| Compound | System | Theory | Remark | Core-level Zn 2p binding-energy shift (relative to its element's mean in the defect-free film) [eV] |
|---|---|---|---|---|
| amorphous-phase InGaZnO4 | Zn atom (neighbours O at 1.92, 2.03 and 2.18 Å; H at 1.67 Å; nearest metal Zn at 3.07 Å; 1.67 Å from the defect) at interstitial H (charge -1; as H on metal; nearest metals Zn at 1.7 Å, Zn at 1.7 Å, In at 2.6 Å, Ga at 3.3 Å and Zn at 3.3 Å) | HSE06 ΔSCF on r2SCAN geometries | not checked against measurements; a learned potential made the glass; usually not the lowest form at this charge; without the cell's charged background, about 0.2 eV higher per unit of positive charge | 0.07 |